Computed values

A Zn atom (neighbours O at 1.91, 1.96, 1.99 and 2.05 Å; nearest metal Ga at 3.03 Å; 5.43 Å from the defect) at an O vacancy (charge +1; the missing O was bonded to 2 In and 1 Zn; nearest metals In at 2.1 Å, Zn at 2.5 Å, In at 2.5 Å, Ga at 3.1 Å and Ga at 3.6 Å) in low-density amorphous InGaZnO4 (4.75 g/cm³) was studied in LAK on r2SCAN geometries (remark: not checked against measurements; a learned potential made the glass; the isotropic part lacks core polarization; this form is never the stable one in HSE06), where its isotropic ⁶⁷Zn hyperfine coupling equals 11.3 MHz, its principal ⁶⁷Zn hyperfine value (smallest in size) equals 10.5 MHz, its principal ⁶⁷Zn hyperfine value (middle in size) equals 10.8 MHz and its principal ⁶⁷Zn hyperfine value (largest in size) equals 12.7 MHz.